First-principles data

DFT-r2SCAN gives a Ga atom (bonded to 4 O; 2.73 Å from the defect) at interstitial H (charge +1; as a hydroxyl; nearest metals Ga at 2.3 Å, Zn at 2.3 Å, Ga at 2.6 Å, Ga at 2.7 Å and Ga at 2.8 Å) in amorphous Ga-Zn oxide (Ga:Zn = 5:1) (remark: such values missed their lab check; a learned potential made the glass; includes a lasting rearrangement of the glass) a ⁷¹Ga C_Q of 26.0 MHz and a quadrupolar asymmetry parameter η_Q of 0.38.